DFT results

Calculations on Cs2KRbAu4Se4 in Imm2, orthorhombic (-2% uniaxial strain parallel to [100]) with MACE-MPA-0 (machine-learned potential) (remark: doubtful: it relaxed to a cell whose proportions differ from the given one's by over 8%) yield a volume of 37 Å³/atom.
With BEEF-vdW, we obtain for MoVS2Se2 in P3m1, trigonal a volume of 21 Å³/atom.